TaMo₅N₉ (Cm), H in an interstitial position / r²SCAN / ΔM_tot of the cell on adding one H atom 0.00 μ_B
Sr₂Cu₂ThS₅ (C2/m), (101̄) facet / r²SCAN / ionization potential 5.13 eV
CuIn₂Al₂F₁₅ (P1̄) / r2SCAN+rVV10 / E-modulus 97 GPa
Fe₃Al₄ (C2/m), (201̄) facet / r²SCAN / surface formation energy 1.91 J/m2
Ni7CuGe4 (Pm) / r²SCAN / mass per unit volume 9.06 g/cm³ / energy above the lowest-energy combination of other phases 31 meV per atom / cohesive energy (E_coh) 4.55 eV/atom / DOS at EF 0.47 per eV per atom
Hf4Ti3In2PbB6N2 (P3m1) / r²SCAN / mass per unit volume 9.72 g/cm³ / energy above the lowest-energy combination of other phases 55 meV per atom / cohesive energy (E_coh) 6.22 eV/atom / DOS at EF 0.23 per eV per atom
orthorhombic calcium metagermanate perovskite / r²SCAN / hydrogenic donor binding energy 28.66 meV / orbit radius of a donor electron in the hydrogenic model 13.7 Å / effective static dielectric constant seen by a point charge 18.1
Re₅RuAl₇ (P4/nmm) / PBEsol / product of bulk resistivity and electron mean free path 88.6 10⁻¹⁶ Ω m² / best-axis resistivity scaling figure of merit ρ0 × λ 60.5 10⁻¹⁶ Ω m² / degree of current spin polarization (negative when minority-spin dominated) 0.00 %
Mg2CrWO6 (P1) / r2SCAN+U / net magnetization 0.00 Bohr magnetons per atom
CuHf4S8 (P3m1) / r²SCAN / mass per unit volume 6.22 g/cm³ / energy above the lowest-energy combination of other phases 44 meV per atom / cohesive energy (E_coh) 5.70 eV/atom / DOS at EF 0.36 per eV per atom
Ru₃OsSi₄ (Im3̄m) / r²SCAN / bulk modulus K 291 GPa
Lu₁₂Zr₁₀O₃₄(BO₄)(PO₄) (Cm), (011) facet / r²SCAN / surface formation energy 1.03 J/m2
PtSnGe (Cmce), H in an interstitial position / r²SCAN / binding energy Eb of one inserted H atom -0.88 eV / V(host + one H atom) − V(host) 8.2 Å3 / ΔM_tot of the cell on adding one H atom 0.00 μ_B
CdTe₃ (P3̄m1), (101̄1) facet / r2SCAN+D4 (remark: perhaps lowered by a distortion) / surface formation energy 0.06 J/m2
LuY₃Ti₄O₁₄ (R3̄m) / r²SCAN / net magnetization 0.00 Bohr magnetons per atom
Dy2O3 (P3m1) / r²SCAN (remark: 4f moments left out) / net magnetization 0.00 Bohr magnetons per atom
Y₃Zn₄Si₄ (Immm) / r²SCAN / cell volume per atom 18.3 Å^3/atom
Ac₂TeSe (Fd3̄m) / r2SCAN+rVV10 / shear modulus G 26 GPa / E-modulus 70 GPa
Cr2Zr2GeO12 (Pbcn) / r²SCAN / net magnetization 0.00 Bohr magnetons per atom
KNaBaBi₃ReO₁₃ (P3̄) / vdW-DF-cx / ΔHf -1.52 eV/atom
SrCa₂N₂ (C2/m), compare: mixture / RPBE / RPBE band gap 0.54 eV
Ta₂Ir₈Si (P4/mmm), (001) facet / r²SCAN / surface formation energy 2.42 J/m2
Mn₄Sb₂O₉ (Pbcn) / r2SCAN+U / mass per unit volume 5.63 g/cm³ / energy above the lowest-energy combination of other phases 27 meV per atom
La₄W₆O₂₃F (P1̄) / HSE06 / calculated energy band gap 2.94 eV